DFT results

(110)-oriented cubic potassium germanium fluoride surface, 5.8 Å slab by HISS → calculated minimum vertical band gap 9.737 eV
(010)-oriented PbSnSTe surface (Cm), 4.3 Å slab by DFT-HSE06 → ionization potential 5.09 eV
Li2NbO3 (C2/m), substitutional Sb impurity at the Nb site, on 1 of 6 sublattice sites by DD-r2SCANH → calculated electronic gap between occupied and empty levels 2.462 eV
monoclinic HfO2 (P21/c), Cd substituting for Hf, 25% Cd by DFT-PBEsol → total magnetic moment per cell 2 Bohr magnetons, maximum local spin moment 0.391 Bohr magnetons
(110)-oriented MgSc3Zn surface (Cmcm), 9.1 Å slab by WC (remark: doubtful: it includes the strain energy of another functional's geometry) → surface energy per unit area 1.29 J/m²
MgHf4InN2 (P-6m2), neutral N monovacancy, supercell size: 32 atoms, reference: pure elements by r2SCAN+rVV10 (remark: doubtful: it includes the strain energy of another functional's geometry) → E_form 4.74 eV
Mg5STe4 (I-4m2) by PET-MAD-S 1.6+D3(BJ) (machine-learned potential) → formation energy per atom -1.17 eV per atom
Sr2Pt5Ag5 (Pmmm) by DFT-PBEsol → density of states within about 0.4 eV of the Fermi energy 0.394 states/eV per atom
FrNa2SbS4 (I-42m) by DSH → calculated largest energy gap near the Fermi level 4.749 eV, calculated electronic gap between occupied and empty levels 4.749 eV
beta-Y2Si2O7 (C2/m), Sn substituting for Y, 1 in 6 by DFT-HSE06 → cell length a 6.865 Å, lattice constant b 8.984 Å, unit cell dimension c 4.722 Å, ⟨dNN⟩ (dopant site, 6-fold coordination) 2.256 Å, volume change per atom -0.395 %
WCl4 (tungsten(IV) chloride) (C2/m), substitutional Te impurity at the Cl site (site 1 of 3), on 1 of 24 sublattice sites by DFT-r2SCAN → total magnetic moment per cell 1 Bohr magnetons, maximum local spin moment 0.266 Bohr magnetons
SrN (strontium mononitride) (C2/m), substitutional P impurity at the N site (6-fold site), on 1 of 16 sublattice sites by DFT-HSE06 (remark: doubtful: it includes the strain energy of another functional's geometry) → energy of substitution -0.73 eV
MgIrCuAl (F-43m), Ru substituting for Ir, 1 in 8 by SevenNet-l3i5 (machine-learned potential) → energy of substitution 0.83 eV
(11-20)-oriented ZrCo2P2 surface (P-3m1), 7.3 Å slab by DFT (LDA) → density of states within about 0.2 eV of the Fermi energy 0.948 states/eV per atom
Mg3ZnO4 (C2/c), neutral Zn-on-Mg antisite (site 2 of 2), 32-atom cell, from the pure elements by optPBE-vdW (remark: doubtful: it includes the strain energy of another functional's geometry) → E_form 3.10 eV
FeCo3Pd2 (P-3m1) by EAM (force field) → compression modulus 173 GPa
RbAg3Br6 (P1), neutral Br monovacancy (site 1 of 6), 30-atom supercell by DFT (LDA) (remark: doubtful: the moment doesn't fit the electron count, so bands are partly filled on this k-mesh) → calculated largest energy gap near the Fermi level 1.434 eV, calculated electronic gap between occupied and empty levels 0.000 eV
(110)-oriented CaZn2Al2 surface (P4/nmm), 8.3 Å slab by OFR2 (remark: doubtful: it includes the strain energy of another functional's geometry) → surface energy per unit area 1.10 J/m²
rock-salt InP (Fm-3m), W substituting for In, 25% W by DFT-HSE06 → density of states within about 0.4 eV of the Fermi energy 0.474 states/eV per atom
(010)-oriented Ga5AlN3Sb3 surface (Cm), 11.1 Å slab by DFT-r2SCAN → surface energy per unit area 0.31 J/m²
(110)-oriented Ti2ZnO surface (Cmcm), 8.7 Å slab by vdW-DF3-opt2 → electron work function 3.45 eV
TaW4Ir5 (P4/mmm), (110) surface, 3.9 Å film by DFT-HSE06 → electron work function 4.55 eV
(001)-oriented Si3C surface (Cmcm), 10.0 Å slab by DFT-PBEsol → density of states within about 0.2 eV of the Fermi energy 0.264 states/eV per atom
NbWGe4 (C2/m), (110) surface, 6.2 Å film by SCAN → electron work function 4.85 eV
(100)-oriented Sr2Pt2Al3 surface (C2/m), 4.9 Å slab by DFT-PBEsol (remark: doubtful) → electron work function 2.42 eV
MnSb2S4 (P-1) by DFT-r2SCAN (remark: not the ground state) → maximum local spin moment 4.453 Bohr magnetons
(100)-oriented Sr2Ti2Bi2OF2 surface (I4/mmm), 8.1 Å slab by DFT-PBEsol → calculated bandgap energy 0.00 eV
MgAg5Ga6 (C2/m), neutral Mg antisite on the Ga site (site 2 of 2), 36-atom supercell by DFT (LDA) → density of states within about 0.4 eV of the Fermi energy 0.328 states/eV per atom
Hf3TaSe8 (P2/m) by rVV10 → formation energy per atom -1.12 eV per atom
CdSnSiO5 (C2/c), neutral Cd monovacancy, 48-atom supercell by DFT-r2SCAN → total magnetic moment per cell 2 Bohr magnetons, maximum local spin moment 0.823 Bohr magnetons
SrPdAuSn2 (Cmme), substitutional Bi impurity at the Sn site (4-fold site), on 1 of 12 sublattice sites by r2SCAN+D3(BJ)-ATM+SOC → density of states within about 0.4 eV of the Fermi energy 0.417 states/eV per atom
Nb4AsP3 (Cm), neutral Nb monovacancy (site 1 of 8), 32-atom supercell by DFT-r2SCAN → density of states within about 0.4 eV of the Fermi energy 0.435 states/eV per atom